DFT results

monoclinic hafnium dioxide, Si_Hf–V_Hf complex, charge -3, spin 1/2, about C1 symmetry, nucleus: Hf with 7 O at 2.03 to 2.23 Å, 2.11 Å from the atom with the most spin by HSE06 (remark: the isotropic part lacks core polarization) => isotropic hyperfine coupling constant of ¹⁷⁷Hf -25.5 MHz, ¹⁷⁷Hf anisotropic hyperfine parameter b (A∥ = a + 2b) -0.61 MHz